At the MS-B86bl level, CrRh5 (P4/mmm) shows a ΔH_f of 0.0 eV per atom.